{"compound": "Y2PtIn", "space_group": "P4/mmm", "method": "optB88-vdW", "remark": "doubtful: it includes the strain energy of another functional's geometry", "formation energy [eV/atom]": -0.9}